{"formula": "amorphous InGaZnO4 quenched at 270 K/ps", "case": "In atom (neighbours O at 2.06, 2.09, 2.11, 2.20 and 2.35 Å; nearest metal Ga at 2.92 Å; 2.33 Å from the defect) at an O vacancy (charge +1; the missing O was bonded to 2 In and 1 Ga; nearest metals Ga at 1.3 Å, In at 2.3 Å, In at 3.0 Å, Zn at 3.1 Å and Zn at 3.6 Å)", "xc": "r2SCAN", "remark": "not checked against measurements; a learned potential made the glass; it may ionize in a larger cell; this method's Ga and In couplings were 30 to 70% too small in two measured radicals; the isotropic part lacks core polarization; this form is never the stable one in HSE06", "Fermi contact term for ¹¹⁵In [MHz]": 363, "¹¹⁵In HFCC (smallest-magnitude principal component) [MHz]": 351, "intermediate-magnitude principal value of the ¹¹⁵In hyperfine tensor [MHz]": 352, "principal hyperfine parameter Aii of ¹¹⁵In (largest in magnitude) [MHz]": 388}